Computed values

Experiment gives BaO2 (I4/mmm) a static permittivity of 10.7 (298 K, at 2 MHz).
Q: What does GGA-PBEsol give for tetragonal barium dioxide?
A: The εs is 15.9.